{"formula": "Mn4ScTi", "sg": "F-43m, #216", "xc": "r2SCAN", "remark": "doubtful", "ρ [g/cm3]": 5.208, "average nearest-neighbour interatomic distance [Å]": 2.745, "unit cell dimension a [Å]": 7.360, "average Mn-site bond length (6 nearest neighbors) [Å]": 2.602}
{"formula": "Ga4SnGe3Se4", "sg": "Cm", "xc": "rVV10", "ρ [g/cm3]": 4.859, "average nearest-neighbour interatomic distance [Å]": 2.517, "unit cell dimension a [Å]": 22.71, "unit-cell parameter b [Å]": 4.028, "lattice parameter c [Å]": 6.996, "conventional unit-cell parameter β [degrees]": 95.75}
{"formula": "beryllium telluride", "sg": "F-43m, #216", "case": "-0.75% [001] uniaxial strain", "xc": "r2SCAN", "ρ [g/cm3]": 5.014, "average nearest-neighbour interatomic distance [Å]": 2.449, "minimum first-shell coordination distance d_min of Be [Å]": 2.449, "first-shell Be bond distance (max.) [Å]": 2.449, "⟨ε_⊥⟩ [%]": 0.211, "lab value": "unstrained BeTe (zincblende, F-43m): density = 5.09 g/cm³ (calculated density)"}
{"formula": "Cs2InTe2Tl", "sg": "Pm, #6", "case": "superlattice period 2 + 2", "xc": "r2SCAN", "ρ [g/cm3]": 5.076, "average nearest-neighbour interatomic distance [Å]": 3.344, "unit cell dimension a [Å]": 6.598, "unit-cell parameter b [Å]": 4.911, "lattice parameter c [Å]": 16.97, "conventional unit-cell parameter β [degrees]": 90.06}
{"formula": "LuTaN2O", "sg": "Pmc21", "xc": "r2SCAN", "ρ [g/cm3]": 10.71, "average nearest-neighbour interatomic distance [Å]": 2.022, "unit cell dimension a [Å]": 3.910, "unit-cell parameter b [Å]": 5.561, "lattice parameter c [Å]": 5.701, "average Lu-site bond length (6 nearest neighbors) [Å]": 2.391}
{"formula": "Cu2InMg3", "sg": "P4/mmm, #123", "xc": "r2SCAN", "ρ [g/cm3]": 4.921, "average nearest-neighbour interatomic distance [Å]": 2.767, "minimum first-shell coordination distance d_min of In [Å]": 3.098}
{"formula": "Ag2Cu", "sg": "P63/mmc", "xc": "r2SCAN", "ρ [g/cm3]": 9.976, "average nearest-neighbour interatomic distance [Å]": 2.707, "unit cell dimension a [Å]": 2.813, "lattice parameter c [Å]": 13.56, "average Ag-site bond length (12 nearest neighbors) [Å]": 2.818}
{"formula": "CaSc2Te3", "sg": "P-3m1", "xc": "r2SCAN", "ρ [g/cm3]": 5.157, "average nearest-neighbour interatomic distance [Å]": 2.985, "unit cell dimension a [Å]": 4.278, "lattice parameter c [Å]": 10.42, "average Sc-site bond length (6 nearest neighbors) [Å]": 2.966}
{"formula": "hafnium silicate", "sg": "P6_3mc, #186", "xc": "r2SCAN", "ρ [g/cm3]": 3.278, "average nearest-neighbour interatomic distance [Å]": 1.670, "unit cell dimension a [Å]": 5.794, "lattice parameter c [Å]": 9.430, "average Hf-site bond length (4 nearest neighbors) [Å]": 1.925, "lab value": "HfSiO4 (hafnon, zircon type, I41/amd): density = 7 g/cm³"}
{"formula": "CrO6Pb2Sb", "sg": "C2/m, #12", "xc": "PBEsol", "ρ [g/cm3]": 9.160, "average nearest-neighbour interatomic distance [Å]": 2.106, "unit cell dimension a [Å]": 9.675, "unit-cell parameter b [Å]": 5.586, "lattice parameter c [Å]": 5.648, "conventional unit-cell parameter β [degrees]": 125.6}
{"formula": "Cd3CoO4", "sg": "Pmmm, #47", "xc": "r2SCAN", "ρ [g/cm3]": 7.831, "average nearest-neighbour interatomic distance [Å]": 2.238, "unit cell dimension a [Å]": 3.212, "unit-cell parameter b [Å]": 4.659, "lattice parameter c [Å]": 6.519, "average Co-site bond length (6 nearest neighbors) [Å]": 2.220}
{"formula": "La3As2Se", "sg": "Immm", "xc": "r2SCAN", "ρ [g/cm3]": 6.092, "average nearest-neighbour interatomic distance [Å]": 3.059, "unit cell dimension a [Å]": 4.361, "unit-cell parameter b [Å]": 6.163, "lattice parameter c [Å]": 13.09, "average Se-site bond length (6 nearest neighbors) [Å]": 3.115}
{"formula": "F6TlZn", "sg": "P-1, #2", "xc": "r2SCAN+D3(BJ)", "ρ [g/cm3]": 5.869, "average nearest-neighbour interatomic distance [Å]": 1.959, "unit cell dimension a [Å]": 5.136, "unit-cell parameter b [Å]": 5.137, "lattice parameter c [Å]": 5.600, "average Zn-site bond length (4 nearest neighbors) [Å]": 1.933}
{"formula": "BaN2Sr4Te2", "sg": "C2/m, #12", "xc": "r2SCAN", "ρ [g/cm3]": 4.484, "average nearest-neighbour interatomic distance [Å]": 2.616, "unit cell dimension a [Å]": 14.46, "unit-cell parameter b [Å]": 5.444, "lattice parameter c [Å]": 7.760, "conventional unit-cell parameter β [degrees]": 110.7}
{"formula": "LuAP", "sg": "R-3c, #167", "xc": "r2SCAN", "ρ [g/cm3]": 8.411, "average nearest-neighbour interatomic distance [Å]": 1.944, "unit cell dimension a [Å]": 5.225, "lattice parameter c [Å]": 12.52, "average Lu-site bond length (12 nearest neighbors) [Å]": 2.612, "lab value": "LuAlO3 (perovskite, Pnma): density = 8.34 g/cm³ (single crystal)"}
{"formula": "rock-salt TiC", "sg": "Fm-3m", "case": "+1% uniaxial strain along [110]", "xc": "r2SCAN", "ρ [g/cm3]": 4.879, "average nearest-neighbour interatomic distance [Å]": 2.160, "minimum first-shell coordination distance d_min of Ti [Å]": 2.160, "first-shell Ti bond distance (max.) [Å]": 2.172, "⟨ε_⊥⟩ [%]": -0.214, "lab value": "unstrained TiC (cubic, Fm-3m): density = 4.93 g/cm³ (293 K)"}
{"formula": "ClF3Pt2S2", "sg": "P1, #1", "xc": "rVV10", "ρ [g/cm3]": 6.056, "average nearest-neighbour interatomic distance [Å]": 1.958, "unit cell dimension a [Å]": 3.902, "unit-cell parameter b [Å]": 6.153, "lattice parameter c [Å]": 6.575, "S-site bond distance averaged over the first neighbor shell [Å]": 1.701}
{"formula": "magnesium hafnate", "sg": "R3c, #161", "xc": "r2SCAN", "ρ [g/cm3]": 7.407, "average nearest-neighbour interatomic distance [Å]": 2.028, "unit cell dimension a [Å]": 5.245, "lattice parameter c [Å]": 14.16, "average Hf-site bond length (6 nearest neighbors) [Å]": 2.087}
{"formula": "CaSn2", "sg": "Cmcm, #63", "xc": "PBEsol", "ρ [g/cm3]": 5.790, "average nearest-neighbour interatomic distance [Å]": 3.147, "unit cell dimension a [Å]": 4.678, "unit-cell parameter b [Å]": 15.72, "lattice parameter c [Å]": 4.329, "Sn-site bond distance averaged over the first neighbor shell [Å]": 3.220}
{"formula": "LaSiZn", "sg": "P4/nmm, #129", "xc": "r2SCAN", "ρ [g/cm3]": 5.570, "average nearest-neighbour interatomic distance [Å]": 2.789, "unit cell dimension a [Å]": 4.396, "lattice parameter c [Å]": 7.171, "average Si-site bond length (4 nearest neighbors) [Å]": 2.630}
{"formula": "BiCu2Sn4", "sg": "R-3m", "xc": "r2SCAN", "ρ [g/cm3]": 8.010, "average nearest-neighbour interatomic distance [Å]": 2.790, "unit cell dimension a [Å]": 4.417, "lattice parameter c [Å]": 29.86, "average Bi-site bond length (8 nearest neighbors) [Å]": 3.196}
{"formula": "InS6Y3", "sg": "R3, #146", "xc": "r2SCAN", "ρ [g/cm3]": 3.867, "average nearest-neighbour interatomic distance [Å]": 2.654, "unit cell dimension a [Å]": 6.831, "lattice parameter c [Å]": 18.30, "average Y-site bond length (6 nearest neighbors) [Å]": 2.744}
{"formula": "Hg2MgO4Zn", "sg": "Cm, #8", "xc": "r2SCAN", "ρ [g/cm3]": 8.038, "average nearest-neighbour interatomic distance [Å]": 2.019, "unit cell dimension a [Å]": 11.24, "unit-cell parameter b [Å]": 3.353, "lattice parameter c [Å]": 6.163, "conventional unit-cell parameter β [degrees]": 99.25}
{"formula": "Ba2SiGeO6", "sg": "P21", "xc": "PBEsol", "ρ [g/cm3]": 4.811, "average nearest-neighbour interatomic distance [Å]": 1.861, "unit cell dimension a [Å]": 4.567, "unit-cell parameter b [Å]": 12.64, "lattice parameter c [Å]": 5.636, "conventional unit-cell parameter β [degrees]": 90.19}